Simulation summary

When GaAlAsSb (space group P3m1, no. 156) is calculated with PET-OMat-S (machine-learned potential), the enthalpy of formation is -0.25 eV atom⁻¹.